DFT results

1. W(110) bearing 0.5 ML O at threefold hollow sites in a (2×1) arrangement, band of the antisymmetric C-H stretch of CH3 bonded to Si (6 modes per cell) at the reacting site after the step SiMe3(NMe2) → SiMe3* + NMe2*, cell area 1.1 nm²: r²SCAN+rVV10 (remark: such values missed their lab check in r2SCAN+rVV10; the product may have lower forms) intensity-weighted ⟨ν̃_harm⟩ 3087 cm^-1, ν_anh (Morse estimate) 2960 cm^-1, harmonic band position after H → D exchange 2282 cm^-1
2. β-Si3N4(0001) with NH2 and NH coverages of 6.0 and 6.0 nm⁻², band of the Si-Cl stretch of Cl bonded to Si (one mode per cell) at the reacting site after the step N-H* + SiMe3Cl → N-SiMe2Cl* + CH4, cell area 1.5 nm²: HSE06-D3(BJ) (remark: such values missed their lab check in r2SCAN+rVV10; the product may have lower forms; less sure, as it couples to atoms that were held) ν̃_harm 466 cm^-1
3. hydroxylated (101) face of α-cristobalite SiO2 with 4.9 OH nm⁻² present as single silanols, gain peak (mostly the antisymmetric C-H stretch of CH2 bonded to two C; the higher in wavenumber of 2 such) in the infrared difference spectrum (after less before, reacting groups only, field normal to the surface, 20 cm-1 line width) of the step O-H* + Ir(MeCp)(chd) → O-Ir(chd)* + MeCpH (chd = 1,3-cyclohexadiene), cell area 1.6 nm²: r²SCAN+rVV10 (remark: such values missed their lab check in r2SCAN+rVV10; the product may have lower forms) ν̃_harm 3083 cm^-1
4. wurtzite aluminum nitride (#186), Ge at the Al position next to B at the Al position (Ge(Al)–B(Al)), charge -1, Cs symmetry, local vibrational mode: the only one, mainly a stretch of N-B: PBEsol at r²SCAN's lattice ν_harm 1307 cm^-1
5. amorphous InGaZnO4 surface model (OH coverage = 6.9 nm⁻²), band of the bend of OH bonded to Ga and W (the lower in wavenumber of 2 such; one mode per cell) at the reacting site before the step O-WF5* + H2O → O-WF4(OH)* + HF (earlier: WF6 binds at O-H and loses F as HF), cell area 1.2 nm²: rev-vdW-DF2 (remark: such values missed their lab check in r2SCAN+rVV10; one small patch, and a learned potential made the glass) ν̃_harm 661 cm^-1
6. bare Al(111), band of the C-H stretch of CH3 bonded to N (mixed with the antisymmetric C-H stretch of CH3 bonded to N; the higher in wavenumber of 2 such; 2 modes per cell) at the reacting site after the step SiMe3(NMe2) → SiMe3* + NMe2*, 1.1 nm² cell: PBEsol (remark: such values missed their lab check in r2SCAN+rVV10; the product may have lower forms) intensity-weighted ⟨ν̃_harm⟩ 2887 cm^-1
7. zinc-blende indium(III) phosphide (#216), interstitial P (P(i)), charge +1, Cs symmetry, further mode above the host's phonon bands: the 2nd highest of 3, largest on a P with 4 In as neighbours: r2SCAN ν_harm 350 cm^-1
8. zirconium orthosilicate (#141), interstitial H next to La at the Zr position (H(i)–La(Zr)), charge 0, C1 symmetry, local vibrational mode: the highest of 4, mainly a stretch of O-H: HSE06 at r²SCAN's lattice (remark: rough, as the stretch pulls hard on its neighbours) harmonic wavenumber for a supercell of 96 lattice sites with single-k-point sampling 3264 cm^-1
9. Si(111) slab with H atoms on the remaining surface sites, band of the antisymmetric Ge-H stretch of GeH3 bonded to Si (4 modes per cell) at the reacting site after the step Ge2H6(g) → GeH3* + GeH3* (at two neighbouring top atoms (bare Si and bare Si)), cell area 1.2 nm²: r²SCAN+rVV10 (remark: the product may have lower forms) intensity-weighted ⟨ν̃_harm⟩ 2141 cm^-1, ν_anh (Morse estimate) 2064 cm^-1, harmonic band position after H → D exchange 1526 cm^-1
10. (0001) facet of hexagonal wurtzite ZnO hydroxylated to 5.6 bridging OH sites per nm², band of the Hf-O stretch of O bonded to Hf and Zn (one mode per cell) at the reacting site after the step O-H* + HfCl4 → O-HfCl3* + HCl, cell area 1.1 nm²: r²SCAN+rVV10 (remark: such values missed their lab check in r2SCAN+rVV10; the slab has an unscreened polarization field; the product may have lower forms) ν̃_harm 809 cm^-1, harmonic band position after H → D exchange 805 cm^-1
11. HfZrO4 (Pc), W on Hf's site next to interstitial H, polar orthorhombic phase, Hf and Zr in alternate (001) planes, charge +1, C1 symmetry, local vibrational mode: the highest of 3, mainly a stretch of O-H: HSE06 at r²SCAN's lattice ν_harm 3641 cm^-1
12. zinc-blende GaAs (F-43m), Be on Ga's site next to Sn on Ga's site, charge 0, Cs symmetry, local vibrational mode: the highest of 3: PBEsol at r²SCAN's lattice harmonic wavenumber for a supercell of 64 lattice sites with single-k-point sampling 498 cm^-1